La4AgSiN [Cmcm]; DFT-r2SCAN; La 5d orbital occupancy per atom: 1.9; band center ε_5d − E_F of occupied La states: -1.74 eV; La 4f orbital occupancy per atom: 0.2; band center ε_4f − E_F of occupied La states: -1.81 eV; Ag 4d orbital occupancy per atom: 9.7; band center ε_4d − E_F of occupied Ag states: -5.06 eV
Na3PaPu2Te6 [C2/m]; r2SCAN+rVV10; Te 5s orbital occupancy per atom: 1.6; band center ε_5s − E_F of occupied Te states: -11.39 eV; Te 5p orbital occupancy per atom: 4.6; band center ε_5p − E_F of occupied Te states: -2.99 eV
TlCoTc2O8 [C2/m]; r2SCAN+U; Tl 6s orbital occupancy per atom: 1.9; band center ε_6s − E_F of occupied Tl states: -4.76 eV; Tl 6p orbital occupancy per atom: 0.4; band center ε_6p − E_F of occupied Tl states: -5.69 eV; Co 3d orbital occupancy per atom: 7.2; band center ε_3d − E_F of occupied Co states: -3.95 eV
KAuO2 [Cmcm]; DFT-r2SCAN; K 3p orbital occupancy per atom: 6.0; band center ε_3p − E_VBM of occupied K states: -12.53 eV; Au 5d orbital occupancy per atom: 8.7; band center ε_5d − E_VBM of occupied Au states: -4.12 eV; O 2p orbital occupancy per atom: 5.0; band center ε_2p − E_VBM of occupied O states: -2.89 eV
La2MgIr4Si3 [P-4m2]; DFT-r2SCAN; Si 3p orbital occupancy per atom: 2.9; band center ε_3p − E_F of occupied Si states: -4.06 eV
Zn2FeV3O8 [R-3m]; r2SCAN+U; O 2p orbital occupancy per atom: 5.2; band center ε_2p − E_VBM of occupied O states: -4.72 eV
RhPdCuAl [F-43m]; DFT-r2SCAN; Al 3p orbital occupancy per atom: 2.1; band center ε_3p − E_F of occupied Al states: -3.87 eV
Sc6Ni2In [Immm]; DFT-r2SCAN; Sc 3d orbital occupancy per atom: 1.8; band center ε_3d − E_F of occupied Sc states: -1.37 eV; Ni 3d orbital occupancy per atom: 8.9; band center ε_3d − E_F of occupied Ni states: -2.27 eV; In 5s orbital occupancy per atom: 1.3; band center ε_5s − E_F of occupied In states: -5.92 eV